Computed values

compound, space group, theory, remark, result
DyH₂I, R3̄m, HSE06 hybrid DFT, 4f levels left out, calculated smallest direct gap 2.68 eV; calculated electronic band gap Eg with SOC included 2.25 eV; calculated lowest direct bandgap including spin-orbit interaction 2.61 eV
Cr₃CsSe₃, P6₃/m, r2SCAN meta-GGA, -, calculated smallest direct gap 0.90 eV
CrCaRbO₄, P2₁/m, HSE06 hybrid DFT, -, calculated smallest direct gap 2.27 eV
C₁₉H₁₆FeOS, P1, HSE06 hybrid DFT, -, calculated smallest direct gap 3.90 eV; calculated electronic band gap Eg with SOC included 3.88 eV